Computed values

1. SiH2(NEt2)2 adsorbed on bare Cu2O(111), adsorbed without dissociation, 0.81/nm²: HSE06-D3//r2SCAN+rVV10 (remark: not checked against measurements; at best metastable, as a reacted form is lower in r2SCAN+rVV10) adsorption energy (negative if bound) -2.38 eV
2. CH₃ on CO-precovered Ru(10-15) (8.9 CO/nm²), slab cell with a surface area of 1.35 nm²: RPBE//rev-vdW-DF2 (remark: the same calculation in rev-vdW-DF2 missed its lab check on clean surfaces; the layer rearranges into a higher form than its reference, and a lower one may exist; the search may have missed a lower arrangement of the layer) adsorption energy E_ads (negative = bound) -0.73 eV, ΔΔE_ads vs. clean surface (positive = weaker binding) 1.39 eV
3. CoCl₂ adsorbed on (100)-oriented, Co/Si-terminated CoSi after predeposition of 20.5 Co atoms per nm², slab cell with a surface area of 1.17 nm²: rev-vdW-DF2 (remark: this method missed its lab check on clean surfaces; it may split as it lands) adsorption energy E_ads (negative = bound) -4.44 eV, ΔΔE_ads vs. clean surface (positive = weaker binding) -0.46 eV
4. AlI₃_ad on the RhAl(110) facet terminated by both Al and Rh and already bearing Cl adatoms at an areal density of 5.9 nm⁻², slab cell with a surface area of 1.01 nm²: RPBE//rev-vdW-DF2 (remark: the same calculation in rev-vdW-DF2 missed its lab check on clean surfaces; an adsorbate has partly split; a ligand has nearly left the adsorbed molecule) adsorption energy E_ads (negative = bound) -0.03 eV
5. HCOOH coadsorbed with EtCp on Ir(111) (EtCp preadsorbed at 1.2 nm⁻²), slab cell with a surface area of 1.61 nm²: r2SCAN+rVV10//rev-vdW-DF2 (remark: the same calculation in rev-vdW-DF2 missed its lab check on clean surfaces) adsorption energy E_ads (negative = bound) -0.85 eV
6. Al(iPr-amd)(C2H5)2 adsorbed on Al-terminated NiAl(100), iPr-amd: N,N'-diisopropylacetamidinate: optB88-vdW//rev-vdW-DF2 (remark: the same calculation in rev-vdW-DF2 missed its lab check; a bond is so stretched that an adsorbate may be little more than its pieces) adsorption energy E_ads (negative = bound) -2.31 eV, reaction energy to form it from solid aluminum and gaseous CH₄, NH₃ and H₂ 5.55 eV
7. Si₂Cl₆ on Cl-terminated Si(111), all top-layer Si dangling bonds capped by Cl, adsorbed without dissociation, 0.87/nm²: HSE06-D3//r2SCAN+rVV10 (remark: not checked against measurements) adsorption energy (negative if bound) -0.45 eV
8. Al(Me-amd)(CH3)2 adsorbed on Al/Ru-terminated RuAl(110), Me-amd: N,N'-dimethylacetamidinate: optB88-vdW//rev-vdW-DF2 (remark: the same calculation in rev-vdW-DF2 missed its lab check; some starts fell apart, so it may be short-lived) adsorption energy E_ads (negative = bound) -2.05 eV, reaction energy to form it from solid aluminum and gaseous CH₄, NH₃ and H₂ 2.24 eV
9. O₂ on Rh(211) with 1.7 preadsorbed MeCp ligands per nm², slab cell with a surface area of 1.78 nm²: RPBE//rev-vdW-DF2 (remark: the same calculation in rev-vdW-DF2 missed its lab check on clean surfaces; the layer rearranges into a lower form than its reference; it may split as it lands) adsorption energy E_ads (negative = bound) -1.73 eV
10. HBr on the bare gold (111) surface, adsorbed without dissociation, 0.86/nm²: rev-vdW-DF2 (remark: the same calculation in r2SCAN+rVV10 missed its lab check; the real surface's reconstruction is left out) adsorption energy (negative if bound) -0.25 eV
11. MgCp2 adsorbed on bare wurtzite ZnO(10-10), adsorbed without dissociation, 0.75/nm²: HSE06-D3//r2SCAN+rVV10 (remark: not checked against measurements; partly dissociated, with a bond stretched by over 18%) adsorption energy (negative if bound) -3.28 eV
12. Al(N(CH3)2)2I adsorbed on Al/Cu-terminated θ-CuAl2(101): r2SCAN+rVV10//rev-vdW-DF2 (remark: the same calculation in rev-vdW-DF2 missed its lab check) adsorption energy E_ads (negative = bound) -2.84 eV, formation energy (reference states: Al(s), CH₄(g), NH₃(g), HI(g), H₂(g)) -0.09 eV
13. AsH₃ on the bare AlN(10-10) surface, adsorbed without dissociation, 1.08/nm²: HSE06-D3//r2SCAN+rVV10 (remark: not checked against measurements; at best metastable, as a reacted form is lower in r2SCAN+rVV10) adsorption energy (negative if bound) -1.14 eV
14. RuCp2 adsorbed on TiN(111), with a full layer of F in the places of the next N, adsorbed without dissociation, 1.08/nm²: rev-vdW-DF2 (remark: not checked against measurements; an idealized termination) adsorption energy (negative if bound) -0.37 eV
15. Al(CH₃)₂Cl adsorbed on the CH₃-precovered Al-terminated Al₃Ta(110) surface (8.6 CH₃/nm²), slab cell with a surface area of 1.4 nm²: rev-vdW-DF2 (remark: this method missed its lab check on clean surfaces; the layer has a lower arrangement that the search missed) adsorption energy E_ads (negative = bound) -0.55 eV
16. AlH3(N(CH3)3) adsorbed on Al-terminated Al3Ti(110) precovered with 10.0 Cl per nm², 1.4 nm² cell: RPBE//rev-vdW-DF2 (remark: the same calculation in rev-vdW-DF2 missed its lab check on clean surfaces; the surface itself rearranges; an adsorbed state may be short-lived; it may split as it lands; the layer has a lower arrangement that the search missed; may include a further rebuilding of the surface) adsorption energy E_ads (negative = bound) 0.23 eV, ΔΔE_ads vs. clean surface (positive = weaker binding) 0.86 eV
17. WCl5 adsorbed on bare In0.5Ga0.5As(110), coverage 0.69 per nm², intact: rev-vdW-DF2//r2SCAN+rVV10 (remark: the same calculation in r2SCAN+rVV10 missed its lab check; the gap nearly closes, so it's sensitive to the cell and method; the alloy is an ordered stand-in) adsorption energy (negative if bound) -1.64 eV
18. CO adsorbed on Al/Ir-terminated IrAl(110) precovered with 4.9 I per nm², 1.02 nm² cell: RPBE//rev-vdW-DF2 (remark: the same calculation in rev-vdW-DF2 missed its lab check on clean surfaces) adsorption energy E_ads (negative = bound) -1.43 eV, ΔΔE_ads vs. clean surface (positive = weaker binding) 0.42 eV
19. AlEt3 adsorbed on Si0.5Ge0.5(100)-(2×1), with one Cl on each dimer atom, adsorbed without dissociation, 0.82/nm²: HSE06-D3//r2SCAN+rVV10 (remark: not checked against measurements; one random arrangement of the alloy; counts from the monomer, though the vapour can be largely dimers; at best metastable, as a reacted form is lower in r2SCAN+rVV10) adsorption energy (negative if bound) -0.65 eV
20. RuO4 adsorbed on bare monoclinic HfO2(001), coverage 0.95 per nm², intact: RPA@PBEsol//r2SCAN+rVV10 (remark: not checked against measurements; the surface is metastable, as it has a lower form; a bond of the surface opens) adsorption energy (negative if bound) -2.94 eV
21. acetylacetone (enol) adsorbed on hydroxylated α-Al2O3(1-102), with 4.1 terminal OH and 4.1 bridging OH per nm², adsorbed without dissociation, 0.82/nm²: ωB97M-V//r2SCAN+rVV10 (remark: not checked against measurements; at best metastable, as a reacted form is lower in r2SCAN+rVV10) adsorption energy (negative if bound) -1.85 eV
22. WCl₅(ads) on bare β-phase Si₃N₄(0001), adsorbed without dissociation, 0.67/nm²: RPBE-D3//r2SCAN+rVV10 (remark: not checked against measurements; partly dissociated, with a bond stretched by over 18%; the surface is metastable, as it has a lower form) adsorption energy (negative if bound) -4.58 eV
23. MoF₆ on the bare GaN(10-10) surface, adsorbed without dissociation, 1.01/nm²: rev-vdW-DF2//r2SCAN+rVV10 (remark: not checked against measurements) adsorption energy (negative if bound) -2.30 eV
24. MoO₂(acac)2 on B-precovered Mo(321) (16.2 B per nm²), 1.67 nm² cell, acac: acetylacetonate: rev-vdW-DF2 (remark: this method missed its lab check on clean surfaces) adsorption energy E_ads (negative = bound) -4.17 eV